Simulation summary

- SiFN(CH$_{3}$)$_{2}$ on the Ni/Si-terminated NiSi(010) surface (b < a < c setting): RPBE//rev-vdW-DF2 (remark: the same calculation in rev-vdW-DF2 missed its lab check) formation energy (against CH4(g), NH3(g), SiH4(g), HF(g) and H2(g)) 0.12 eV